Computed values

* Hg3Ge3Si5O17 (space group P1): HSE06 calculated minimum direct energy gap 2.77 eV
* RbNd₂CuS₄ (space group Cmcm): HSE06 (remark: 4f levels left out) calculated minimum direct energy gap 1.87 eV
* K₂Bi₂Ta₂WO₁₂ (space group Pc), ISPIN = 1: r2SCAN calculated minimum direct energy gap 1.63 eV
* SnO₂ (tin(IV) oxide) (space group I4̄2d), ISPIN = 1: r2SCAN calculated minimum direct energy gap 2.96 eV; vs measured: SnO2 (P42/mnm): band gap = 3.6 eV (bulk)
* KTa4O8F5 (space group C2221): HSE06 calculated minimum direct energy gap 5.44 eV, calculated energy gap including spin-orbit interaction 5.39 eV
* HgTaO3 (space group C2/m): HSE06 calculated minimum direct energy gap 3.84 eV, density 7.95 g/cc, decomposition energy ΔEd (compound minus competing phases) 76 meV atom⁻¹
* LiCrS₂ (space group P3̄m1): HSE06 calculated minimum direct energy gap 2.54 eV
* Ba(N₃)₂ (barium diazide) (space group R3̄m): HSE06 calculated minimum direct energy gap 5.27 eV
* Ga₁₂P₁₀Se₂S (space group Imm2): r2SCAN calculated minimum direct energy gap 1.79 eV
* BiZn₂O₂(PO₄) (space group Pnma): HSE06 calculated minimum direct energy gap 4.68 eV, calculated energy gap including spin-orbit interaction 4.22 eV
* BaNbO₂N (space group P3₁): HSE06 calculated minimum direct energy gap 3.02 eV
* KSi₂P₃ (space group C2/c): HSE06 calculated minimum direct energy gap 1.76 eV
* Sr₂SnB₆S₁₂ (space group R3̄): HSE06 calculated minimum direct energy gap 2.70 eV, calculated energy gap including spin-orbit interaction 2.37 eV
* LiCaFeAs₂ (space group P2/m): r2SCAN calculated minimum direct energy gap 0.70 eV
* CaNH (space group R3m): HSE06 calculated minimum direct energy gap 3.98 eV
* AgCuI₂ (space group P4/nmm): HSE06 calculated minimum direct energy gap 2.26 eV